compound  space group  system  method  remark  work function [eV]
Pd2P  Fm-3m  (111) surface, 16.3 Å film  DFT-r2SCAN  -  4.35
MnCoGe(001) surface  Pnma  10.5 Å thick film  DFT-r2SCAN  -  4.52
Ag2In5Sn  Cm  (010) surface, 6.4 Å film  DFT-r2SCAN  doubtful  4.17
Hf₂TaSe₆  C2/m  2D form, layer count 2  rVV10  -  5.07
Fe₅Pd₇(100) surface  C2/m  13.2 Å thick film  DFT-r2SCAN  -  4.29
Ta₅Ni₈(101̄1) surface  R3̄m  4.1 Å thick film  DFT-r2SCAN  -  4.60
LaZnNiGe₂(100) surface  I4̄m2  4.1 Å thick film  vdW-DF2  doubtful  4.19
Tb₂Co₂Al(100) surface  Immm  4.0 Å thick film  DFT-PBEsol  -  3.33
Ta₂MoCo₉(0001) surface  P3̄m1  18.6 Å thick film  DFT (LDA)  -  4.90
VMo₂(001) surface  Cmcm  13.0 Å thick film  GAM  -  4.38
Mg₃Pt₂PdGa₃(101̄0) surface  P6̄2m  12.0 Å thick film  DFT-HSE06  -  3.98
SrAuBi(112̄0) surface  P6̄m2  7.2 Å thick film  HLE17  doubtful  3.97